{"compound": "lithium metathiogermanate (Li2GeS3)", "space_group": "Cmc21, #36", "method": "r2SCAN meta-GGA", "lattice thermal conductivity in its best direction at 300 K by the Boltzmann equation in r2SCAN [W/(m K)]": 7.83}
{"compound": "Li3YIn4", "space_group": "R-3m, #166", "method": "r2SCAN with the coupling to phonons", "Sommerfeld coefficient γ in r2SCAN, with any correction for spin-orbit coupling [mJ/(mol K²)]": 16.82}
{"compound": "BaZr2O5", "space_group": "C2/m", "system": "(001) surface", "method": "r2SCAN meta-GGA", "ionization energy [eV]": 4.2}
{"compound": "P2Te2O9", "space_group": "Cc, #9", "method": "r2SCAN+rVV10", "bulk modulus [GPa]": 64}
{"compound": "MnFe2Ge3", "space_group": "Cmmm", "method": "r2SCAN+DMFT at 600 K with a fixed double counting, paramagnetic, with an assumed rate for phonons", "resistivity at 600 K by DMFT [μΩ cm]": 120, "paramagnet's Seebeck coefficient at 600 K by DMFT [μV/K]": -4}
{"compound": "Mn4FeGa", "space_group": "C2/m", "method": "r2SCAN meta-GGA", "largest atomic moment [μB]": 3.42, "magnetisation [T]": 0.00, "size of the spin polarisation at Fermi level [%]": 0.00, "lead of parallel spins over the best other order [meV per magnetic atom]": -171}
{"compound": "Ba2CuAg", "space_group": "R3m, #160", "system": "(0001) slab", "method": "r2SCAN+rVV10", "surface energy [J/m²]": 0.3}
{"compound": "Ba4LaO5", "space_group": "I4, #79", "method": "r2SCAN meta-GGA", "resistivity at 300 K of a square wire 8 nm wide in r2SCAN, with any correction for spin-orbit coupling [μΩ cm]": 73.2, "Drude lifetime of the electrons at 300 K in r2SCAN, with any correction for spin-orbit coupling [fs]": 12.5, "phonon-limited resistivity at 77 K by Ziman's formula in r2SCAN, with any correction for spin-orbit coupling [μΩ cm]": 6.20, "plasma energy in r2SCAN [eV]": 2.82, "rise of the phonon-limited resistivity with temperature at 300 K in r2SCAN, with any correction for spin-orbit coupling [% per K]": 0.384, "ratio of the highest to the lowest resistivity by direction in r2SCAN, with any correction for spin-orbit coupling": 1.23}
{"compound": "Cd3I2", "space_group": "Fddd, #70", "method": "r2SCAN+D4", "volume [Å³ per atom]": 37}
{"compound": "CaLaMgSbO6", "space_group": "P21, #4", "method": "r2SCAN meta-GGA", "magnetic moment [μB per atom]": 0.0}
{"compound": "Mg2Cd2TeSe3", "space_group": "Cm", "method": "r2SCAN+rVV10", "magnetic moment [μB per atom]": 0.0}
{"compound": "chalcopyrite MgSnP2", "method": "r2SCAN meta-GGA", "electronic permittivity by r2SCAN": 8.12}
{"compound": "TaNb2VTe8", "space_group": "P-3m1, #164", "method": "r2SCAN meta-GGA", "density [g/cm³]": 7.02, "energy above competing phases [meV/atom]": 49, "cohesive energy [eV/atom]": 4.10, "states at Fermi level [per eV per atom]": 0.54}
{"compound": "CoRu7", "space_group": "P-6m2, #187", "method": "r2SCAN meta-GGA", "ratio of the second-greatest to the greatest of the three principal plasma energies": 0.98, "share of sunlight that a flat surface absorbs [%]": 27, "transmittance of daylight through a film 200 nm thick [%]": 0.00, "plasmonic quality −ε1/ε2 at 555 nm": 0.24, "reflectance at 555 nm [%]": 72, "contrast of the reflectance between polarisations at 555 nm [points]": 3}
{"compound": "Mn5Si3-type Y5Si3", "method": "r2SCAN meta-GGA", "resistivity at 300 K of a square wire 8 nm wide in r2SCAN, with any correction for spin-orbit coupling [μΩ cm]": 169.5, "Drude lifetime of the electrons at 300 K [fs]": 12.7, "phonon-limited resistivity at 77 K by Ziman's formula in r2SCAN, with any correction for spin-orbit coupling [μΩ cm]": 23.03, "plasma energy in r2SCAN [eV]": 1.70, "rise of the phonon-limited resistivity with temperature at 300 K in r2SCAN, with any correction for spin-orbit coupling [% per K]": 0.360, "ratio of the highest to the lowest resistivity by direction in r2SCAN, with any correction for spin-orbit coupling": 1.05}
{"compound": "Cu2CdSiTeSe3", "space_group": "Cm, #8", "method": "r2SCAN meta-GGA", "magnetic moment [μB per atom]": 0.0}
{"compound": "NaCaMnO4", "space_group": "Cmcm, #63", "method": "r2SCAN+U with independent particles and r2SCAN+U's gap", "spread of the onset of absorption between polarisations [eV]": 0.03, "electronic permittivity by independent particles": 4.14, "absorption coefficient at 589 nm [per μm]": 0.00, "limiting solar efficiency of a film 50 nm thick [%]": 6.9}
{"compound": "Cr2GeSeO8", "space_group": "Cmmm", "method": "Boltzmann equation in r2SCAN+U", "share of the lattice thermal conductivity that is tunnelling between modes at 300 K by the Boltzmann equation in r2SCAN+U [%]": 1.00, "mean width of the phonons, as a share of their frequency, at 300 K by the Boltzmann equation in r2SCAN+U [%]": 0.80}
{"compound": "BaGeWO6", "space_group": "P312, #149", "method": "r2SCAN meta-GGA", "formation energy [eV per atom]": -2.4}
{"compound": "SnGeO4", "space_group": "Cmmm, #65", "method": "full matrix elements in PBEsol, on HSE06's bands", "electron mobility from full matrix elements [cm²/(V s)]": 410}
{"compound": "Tb2CF2", "space_group": "P-3m1, #164", "method": "r2SCAN+D4", "shear modulus [GPa]": 77, "Young's modulus [GPa]": 194}
{"compound": "tetragonal niobium oxyphosphate", "system": "(001) slab", "method": "r2SCAN meta-GGA", "surface energy [J/m²]": 0.4}
{"compound": "Sc6SiSe5", "space_group": "C2/m, #12", "system": "(10-1) slab", "method": "r2SCAN meta-GGA", "surface energy [J/m²]": 0.6}
{"compound": "Co2Mn3O8", "space_group": "Pmn21", "method": "PBEsol+U, on the structure from r2SCAN+U", "electronic permittivity": 8.34}